DFT results

compound	system	method	remark	reactive adsorption energy from the gas (negative if exothermic) [eV]
acetone adsorbed on α-cristobalite SiO2(101) with 2.4 OSiMe3 and 2.4 OH per nm²	coverage 0.61 per nm², reacted: C4H9O (with CH3 from the surface, on Si)	rev-vdW-DF2//r2SCAN+rVV10	not checked against measurements; one of several forms of this termination; other products may be lower	-1.62
acetic acid adsorbed on fluorinated bixbyite Y2O3(111), with 3.1 bridging F per nm²	coverage 0.52 per nm², reacted: split into C2H3O2 (on Y) and H (on O), 1 O-H bond opened	r2SCAN+rVV10	not checked against measurements; other products may be lower	-2.71
O₃ on the (0001) surface of θ-TaN with a full NH layer in the positions of the next N	coverage 1.12 per nm², reacted: split into O (on Ta) and O2H (with H from the surface, on Ta), 1 O-O bond opened	r2SCAN+rVV10	not checked against measurements; an idealized termination; other products may be lower	-5.47
SiCl₄ on W(110) with one threefold-hollow O per two surface W atoms in a (2×1) arrangement	coverage 0.88 per nm², reacted: split into SiCl3 (on O) and Cl (on W), 1 Si-Cl bond opened	r2SCAN+rVV10	not checked against measurements; other products may be lower	-1.70
WCl6 adsorbed on bare anatase TiO2(101)	coverage 0.86 per nm², reacted: split into WCl5 (on O and Ti) and Cl (on Ti), 1 W-Cl bond opened	HSE06-D3//r2SCAN+rVV10	not checked against measurements; other products may be lower	-2.23
Pt(MeCp)Me3 adsorbed on bare Ge(100), with buckled dimers (p(2×2))	coverage 0.78 per nm², reacted: split into PtC8H13 (on Ge) and CH3 (on Ge), 1 Pt-C bond opened	HSE06-D3//r2SCAN+rVV10	the same calculation in r2SCAN+rVV10 missed its lab check; other products may be lower	-3.02
HCOOH adsorbed on TiN(111), with a full layer of O in the places of the next N	coverage 1.08 per nm², reacted: split into CHO2 (on Ti) and H (on O), 1 O-H bond opened	r2SCAN+rVV10	not checked against measurements; an idealized termination; other products may be lower	-1.20
CF₂ on hydroxylated wz-ZnO(101̄0) (3.0 terminal OH, 3.0 bridging OH, 3.0 H₂O per nm²)	coverage 0.75 per nm², reacted: CHF2 (with H from the surface, on O)	ωB97M-V//r2SCAN+rVV10	not checked against measurements; other products may be lower	-2.97